Calculated properties

In3GaPSb3 (Pm), +1.5% shear strain between [001] and [010] / SOGGA / strain energy per atom: 0.506 meV/atom / shear component of the stress tensor: 0.365 GPa
PbSi2CGe2 (P3m1), +3% biaxial strain in the (11-20) plane, other dimensions held / PET-OMat-S (machine-learned potential) / strain energy per atom: 18.97 meV/atom / average in-plane stress (σ_xx + σ_yy)/2 (tensile > 0): 4.452 GPa
Zr2S (#164) / GFN1-xTB (tight binding) / computed E_g: 0.00 eV
Mg2CdZnTe2Se2 (Pmm2) / r2SCAN / total (electronic + ionic) dielectric constant: 8.8
LiAl2 (Fm-3m) / GW (G0W0 from PBE) / computed E_g: 0.00 eV
CdZn3S3Se (R3m) / SevenNet-0 (machine-learned potential) / E_f: -0.73 eV atom⁻¹
MgYZnGa (F-43m), on the lattice of MgYAuGa / r2SCAN (remark: doubtful) / ρ(300 K): 17.7 μΩ-cm
cubic Laves phase Co2Yb, +3% (001) biaxial strain, out-of-plane dimension fixed / LDA (remark: 4f moments left out) / magnetic moment per atom: 0.49 μB/atom